Relaxed structures from a DFT study of the aqueous cleavage of the Zr-N bond of ZrF3-NHZr(OH)3 (a cluster model of the oxidised surface of a nitride of Zr) by HF; 3 further explicit waters

They can include metastable forms and fragments. Learned potentials proposed many of the starting structures.

The products' complex (4 F, 11 H, 1 N, 6 O and 2 Zr atoms, singlet), relaxed in B3LYP-D4 in a continuum of water:
24
pbc="F F F"
O 1.704 -0.488 -1.211
Zr 1.552 0.765 0.317
O 3.212 1.466 1.168
O -0.284 1.594 0.531
N 1.94 2.478 -1.32
Zr -2.306 -2.052 -0.307
F -2.404 -4.024 -0.174
F -0.447 -2.177 -1.082
F -3.268 -1.905 -2.028
F -3.899 -1.818 0.869
O 1.1 -0.674 1.751
O -1.208 -1.667 1.569
O -2.182 0.183 -0.517
H -1.467 0.761 -0.086
H 4.104 1.45 0.791
H -0.525 2.396 1.017
H 1.235 2.478 -2.063
H 1.933 3.417 -0.912
H 1.756 -1.31 2.073
H 2.848 2.372 -1.782
H 0.993 -1.159 -1.287
H -1.696 -1.421 2.37
H -0.244 -1.28 1.655
H -2.446 0.616 -1.343
